Formula; Symmetry; Case; Method; Remark; Result
ZrTl2Br6; R-3, #148; freestanding sheet, 2L; HISS+SOC; -; ionisation energy 7.67 eV
ordered Hf0.5Ti1.5Pd; P4mm, #99; -; TM; -; DOS within ~0.2 eV of EF 0.688 states/eV per atom
AlAuMgCa; C2/m, #12; -; r²SCAN+rVV10; -; DOS within ~0.2 eV of EF 0.405 states/eV per atom
rhombohedral trinickel diselenide; -; (0001) facet, 4.7 Å thick film; r²SCAN; -; E_vac − EF 5.27 eV
Ag3CrS4; I-42m, #121; neutral vacant Ag site (Va_Ag) (site 1 of 2), 32-atom cell, μi = μi(pure element); PBEsol; -; defect formation energy 0.46 eV
Bi2Cd; I4_122, #98; Ga replacing Cd (Ga_Cd), 1-in-8 replacement; r²SCAN; -; "a-axis lattice constant 8.896 Å; length of lattice vector c 5.281 Å; average distance from the dopant site to its 4 nearest neighbors 2.905 Å; ΔV/V (per-atom volumes) -0.504 %"
FeKAs; P4/nmm, #129; (100) facet, 9.6 Å thick film; SCAN+rVV10; -; net magnetization 0.75 μB per atom
YCaSeS; R3m, #160; (11-20) facet, 9.9 Å thick film; TM; doubtful: it includes the strain energy of another functional's geometry; surface energy per unit area 1.10 J m-2
SnGa6Cu3Ca3Si2; C2, #5; -; r²SCAN; -; enthalpy of formation -0.38 eV atom⁻¹
Al4Co2Ir; R-3m, #166; neutral antisite Co on the Ir sublattice (Co_Ir), 28-atom cell, μi = μi(pure element); r²SCAN; -; defect formation energy 1.15 eV
SnTi3; Pm-3m, #221; Rh replacing Ti (Rh_Ti), 1-in-24 replacement; PBEsol; -; DOS within ~0.4 eV of EF 1.416 states/eV per atom
CsCl-type rhodium aluminide; -; Zn replacing Rh (Zn_Rh), 1-in-32 replacement; PET-OMAD-S (machine-learned potential); -; ΔE_sub 2.28 eV
WTa5; P4/mmm, #123; (110) facet, 6.9 Å thick film; r²SCAN+SOC; -; DOS within ~0.2 eV of EF 1.186 states/eV per atom
BiSF; P6_3mc, #186; neutral vacant F site (Va_F), 24-atom cell, μi = μi(pure element); PBEsol; doubtful; defect formation energy 4.02 eV
Ni5PdTe8; F-43m, #216; -; r²SCAN; -; DOS within ~0.4 eV of EF 0.577 states/eV per atom
Bi2PtNiO8; P2/m, #10; -; TM; -; "DOS within ~0.4 eV of EF 0.210 states/eV per atom; spin polarization around the Fermi energy 2.77 %; maximum local spin moment 1.409 μ_B"